Simulation summary

Formula & Space group & System & Functional & Remark & Result \\
\hline
Mg₃Sb₂P₄ & P4̄3m & - & PBEsol & - & atomic volume 25.3 Å3/atom \\
Li2AgAuPd2O4 & Pmm2 & 2 + 2 superlattice & LDA & doubtful: the gap is so narrow that the bands may be inverted & electron effective mass m* 0.83 m₀ \\
ordered Ta₀.₅Nb₀.₅N & Imm2 & (3,3) superlattice & LDA & - & electron effective mass m* 0.48 m₀ \\
SnS2 & - & sheet, two layers, turned 180°, S over S & PBE+D3(BJ) & - & CBM depth below vacuum 5.27 eV \\
Ge₂SbBiSe₅ & - & sheet, bilayer, parallel stacking, Se over Se & rev-vdW-DF2 & doubtful & ionisation energy 5.46 eV \\
GaS & - & sheet, 180°-twisted bilayer with S in the hollow position & PET-MAD-S 1.6+D3(BJ) (machine-learned potential) & - & bilayer E_bind per unit area 0.293 J m-2 \\
1T-TiSe₂ & - & - & LDA & - & density of states within about 0.4 eV of the Fermi energy 0.349 states/eV per atom \\
Sn2SSeTe2 & P3m1 & - & PBE+D3(BJ) & - & crystal density 6.242 g/cm^3; mean nearest-neighbour distance 2.784 Å; unit-cell edge length a 3.901 Å; cell parameter along the c axis 12.18 Å; average distance from Sn to its 6 nearest neighbors 2.824 Å \\
GaTe & - & sheet, 180°-twisted bilayer with Te in the hollow position & PBE+D3(BJ) & - & CBM depth below vacuum 3.94 eV \\
Zn2AsBr & - & sheet, two layers, turned 180°, Br over Br & HSEsol & - & ionisation energy 4.71 eV \\
Bi₂Te₃ & - & sheet & PBE+D3(BJ) & - & CBM depth below vacuum 4.30 eV \\
ordered Cd₀.₂₅Zn₀.₇₅Se₀.₂₅S₀.₂₅Te₀.₅ & P3m1 & (3,3) superlattice & PET-OMat-S+D3(BJ) (machine-learned potential) & - & atomic volume 26.0 Å3/atom \\